Calculated properties

the reaction Ru(PF2)2(PF3)* → Ru(PF2)2* + PF3* on Ru(0001) was studied in optB88-vdW//rev-vdW-DF2 (remark: this method puts whole depositions too far uphill; a ligand is bound by another atom than usual), where its reaction energy (each species adsorbed separately) equals 0.09 eV. Within optB88-vdW//rev-vdW-DF2, *CH₃C(C)O → *CH₂C(C)O + *H over Mo(321) (remark: not checked against measurements) is found to have a reaction energy (each species adsorbed separately) of -0.14 eV.